Computed values

Calculations on the (11-20) face of Sc2PBi (P63/mmc, #194) (5.7 Å thick) with PET-OMat-S (machine-learned potential) yield a specific surface energy of 1.09 J/m2. With r²SCAN, we obtain for the (100) face of Pd5Zn2Al (I4/mmm, #139) (10.0 Å thick) a specific surface energy of 1.54 J/m2. With PET-OMat-S (machine-learned potential), we obtain for the (110) face of MnCo3Al4 (P4/mmm, #123) (10.0 Å thick) a specific surface energy of 2.00 J/m2. Calculations on the (001) surface of Zr5S2 (C2/c) (9.6 Å film) with HSE (remark: doubtful: it includes the strain energy of another functional's geometry) yield a specific surface energy of 1.75 J/m2. With HSE12, we obtain for the (11-20) face of CaYRh4Sn2 (P-6m2, #187) (8.9 Å thick) (remark: doubtful: it includes the strain energy of another functional's geometry) a specific surface energy of 1.33 J/m2. With GGA-PBEsol, we obtain for the (101) face of Ti4CoBi2 (I4/mcm, #140) (4.4 Å thick) a specific surface energy of 1.57 J/m2. Calculations on the (001) face of Nb4O5 (P42/nmc, #137) (9.6 Å thick) with BLYP (remark: doubtful: it includes the strain energy of another functional's geometry) yield a specific surface energy of 1.62 J/m2. Calculations on the (010) face of MgAg2SiSSe3 (Cm, #8) (4.1 Å thick) with r²SCAN+SOC (remark: doubtful: it includes the strain energy of another functional's geometry) yield a specific surface energy of 0.41 J/m2.